DFT results

PBEsol+DMFT gives Gd1 In1 Rh2 (I4/mmm, no. 139) a largest paramagnetic-state d-shell local moment at long times of 0.034 Bohr magnetons, a maximum equal-time d-shell moment of 1.174 Bohr magnetons and a quasiparticle mass renormalization of 1.064.
PBEsol+DMFT gives TiGeO4 (I41/a) a largest paramagnetic-state d-shell local moment at long times of 0.000 Bohr magnetons and a maximum equal-time d-shell moment of 1.156 Bohr magnetons.
PBEsol+DMFT gives TiNbWAl (Cmm2) a largest paramagnetic-state d-shell local moment at long times of 0.087 Bohr magnetons, a maximum equal-time d-shell moment of 1.740 Bohr magnetons and a quasiparticle mass renormalization of 1.081.
PBEsol+DMFT gives Au4 Cr1 (C2/m, no. 12) a largest paramagnetic-state d-shell local moment at long times of 4.329 Bohr magnetons and a maximum equal-time d-shell moment of 4.415 Bohr magnetons.
PBEsol+DMFT predicts that ordered Zr2.5Ti0.5Sn (I4/mmm, no. 139) has a largest paramagnetic-state d-shell local moment at long times of 0.471 Bohr magnetons, a maximum equal-time d-shell moment of 1.696 Bohr magnetons and a quasiparticle mass renormalization of 1.104.
PBEsol+DMFT gives inverse Heusler Mn2RuSn (F-43m) (-0.5% biaxial strain in the (111) plane) a largest paramagnetic-state d-shell local moment at long times of 3.631 Bohr magnetons and a maximum equal-time d-shell moment of 3.778 Bohr magnetons.
PBEsol+DMFT gives Ca2 Mn1 O3 (Immm, no. 71) a largest paramagnetic-state d-shell local moment at long times of 4.132 Bohr magnetons and a maximum equal-time d-shell moment of 4.235 Bohr magnetons.
PBEsol+DMFT predicts that Pt1 Ru1 (P4/nmm, no. 129) has a largest paramagnetic-state d-shell local moment at long times of 0.117 Bohr magnetons, a maximum equal-time d-shell moment of 1.596 Bohr magnetons and a quasiparticle mass renormalization of 1.130.
PBEsol+DMFT gives ilmenite-type MnNiO3 (R-3) (-2% biaxial strain in the (0001) plane) a largest paramagnetic-state d-shell local moment at long times of 2.920 Bohr magnetons and a maximum equal-time d-shell moment of 3.109 Bohr magnetons.
PBEsol+DMFT predicts that ordered FeSn0.5Ge0.5 (Fm-3m, no. 225) has a largest paramagnetic-state d-shell local moment at long times of 0.353 Bohr magnetons, a maximum equal-time d-shell moment of 1.735 Bohr magnetons and a quasiparticle mass renormalization of 1.605.
PBEsol+DMFT gives Al3 Ni1 W2 (R-3m, no. 166) a largest paramagnetic-state d-shell local moment at long times of 0.000 Bohr magnetons, a maximum equal-time d-shell moment of 0.957 Bohr magnetons and a quasiparticle mass renormalization of 1.035.
PBEsol+DMFT gives hexagonal MnCoGe (P63/mmc) (-3% uniaxial strain along [11-20]) a largest paramagnetic-state d-shell local moment at long times of 3.101 Bohr magnetons and a maximum equal-time d-shell moment of 3.350 Bohr magnetons.
PBEsol+DMFT predicts that AuRhO2 (P63/mmc) has a largest paramagnetic-state d-shell local moment at long times of 0.024 Bohr magnetons and a maximum equal-time d-shell moment of 1.009 Bohr magnetons.
PBEsol+DMFT predicts that Ba1 C2 Ru2 (I4/mmm, no. 139) has a largest paramagnetic-state d-shell local moment at long times of 0.063 Bohr magnetons, a maximum equal-time d-shell moment of 1.503 Bohr magnetons and a quasiparticle mass renormalization of 1.086.
PBEsol+DMFT gives Ba2 O6 Ru1 Zn1 (Fm-3m, no. 225) (-2% strain applied along the [111] axis) (remark: not the ground state) a largest paramagnetic-state d-shell local moment at long times of 1.354 Bohr magnetons, a maximum equal-time d-shell moment of 2.063 Bohr magnetons and a quasiparticle mass renormalization of 2.062.
PBEsol+DMFT gives Nb1 O6 Pb2 Ti1 (P4/mmm, no. 123) (biaxially strained by +2% in the (001) plane, cell otherwise fixed) a largest paramagnetic-state d-shell local moment at long times of 0.170 Bohr magnetons, a maximum equal-time d-shell moment of 1.451 Bohr magnetons and a quasiparticle mass renormalization of 1.258.
PBEsol+DMFT predicts that fluorite-type CoSi2 (Fm-3m) has a largest paramagnetic-state d-shell local moment at long times of 0.036 Bohr magnetons, a maximum equal-time d-shell moment of 1.273 Bohr magnetons and a quasiparticle mass renormalization of 1.106.
PBEsol+DMFT predicts that B11 TiAu (P4/nmm) has a largest paramagnetic-state d-shell local moment at long times of 0.095 Bohr magnetons, a maximum equal-time d-shell moment of 1.659 Bohr magnetons and a quasiparticle mass renormalization of 1.155.
PBEsol+DMFT predicts that Se1 Ti2 (P63/mmc, no. 194) has a largest paramagnetic-state d-shell local moment at long times of 0.126 Bohr magnetons, a maximum equal-time d-shell moment of 1.632 Bohr magnetons and a quasiparticle mass renormalization of 1.214.
PBEsol+DMFT predicts that V3PtGeSi3 (P4mm) has a largest paramagnetic-state d-shell local moment at long times of 0.435 Bohr magnetons, a maximum equal-time d-shell moment of 1.944 Bohr magnetons and a quasiparticle mass renormalization of 1.257.
PBEsol+DMFT predicts that ZrVAg (P4/nmm) (at 2.5 GPa) has a largest paramagnetic-state d-shell local moment at long times of 0.261 Bohr magnetons, a maximum equal-time d-shell moment of 1.916 Bohr magnetons and a quasiparticle mass renormalization of 1.176.
PBEsol+DMFT gives Al2 Fe3 Ga1 (P4/mmm, no. 123) (biaxially strained by -3.6% in the (001) plane, cell otherwise fixed) a largest paramagnetic-state d-shell local moment at long times of 0.541 Bohr magnetons, a maximum equal-time d-shell moment of 1.709 Bohr magnetons and a quasiparticle mass renormalization of 1.666.
PBEsol+DMFT predicts that Co1 Li4 (I4/m, no. 87) has a largest paramagnetic-state d-shell local moment at long times of 1.314 Bohr magnetons, a maximum equal-time d-shell moment of 1.672 Bohr magnetons and a quasiparticle mass renormalization of 4.491.
PBEsol+DMFT predicts that Al1 Cd1 Ni1 Zr1 (P-6m2, no. 187) has a largest paramagnetic-state d-shell local moment at long times of 0.046 Bohr magnetons, a maximum equal-time d-shell moment of 0.992 Bohr magnetons and a quasiparticle mass renormalization of 1.103.
PBEsol+DMFT predicts that Cu3Au-type TiIr3 (at 10 GPa) has a largest paramagnetic-state d-shell local moment at long times of 0.032 Bohr magnetons, a maximum equal-time d-shell moment of 1.568 Bohr magnetons and a quasiparticle mass renormalization of 1.014.
PBEsol+DMFT predicts that Ag2 In1 Ti1 (F-43m, no. 216) (keeping the ZrAg2In lattice) has a largest paramagnetic-state d-shell local moment at long times of 0.576 Bohr magnetons, a maximum equal-time d-shell moment of 1.818 Bohr magnetons and a quasiparticle mass renormalization of 1.456.
PBEsol+DMFT predicts that Ti2 V1 Zn1 (P4/mmm, no. 123) has a largest paramagnetic-state d-shell local moment at long times of 0.770 Bohr magnetons, a maximum equal-time d-shell moment of 2.052 Bohr magnetons and a quasiparticle mass renormalization of 1.443.
PBEsol+DMFT predicts that L12 Ni3Pd (Pm-3m, no. 221) has a largest paramagnetic-state d-shell local moment at long times of 0.454 Bohr magnetons, a maximum equal-time d-shell moment of 1.046 Bohr magnetons and a quasiparticle mass renormalization of 2.741.
PBEsol+DMFT predicts that WCo (Pmma) has a largest paramagnetic-state d-shell local moment at long times of 0.167 Bohr magnetons, a maximum equal-time d-shell moment of 1.467 Bohr magnetons and a quasiparticle mass renormalization of 1.240.
PBEsol+DMFT predicts that Cu3Au-type MnPt3 (ε_biax = +1.6% in the (110) plane) has a largest paramagnetic-state d-shell local moment at long times of 3.995 Bohr magnetons and a maximum equal-time d-shell moment of 4.096 Bohr magnetons.
PBEsol+DMFT gives Ge2 Lu1 Mn2 (Fmmm, no. 69) a largest paramagnetic-state d-shell local moment at long times of 2.116 Bohr magnetons and a maximum equal-time d-shell moment of 2.715 Bohr magnetons.
PBEsol+DMFT gives Ti3Se2 (I4/mmm) a largest paramagnetic-state d-shell local moment at long times of 0.153 Bohr magnetons, a maximum equal-time d-shell moment of 1.642 Bohr magnetons and a quasiparticle mass renormalization of 1.223.